LiGaS2 (Pna21) | G₀W₀@r2SCAN | calculated smallest vertical QP gap minus fundamental QP gap (G₀W₀ without e–h interaction): 0.00 eV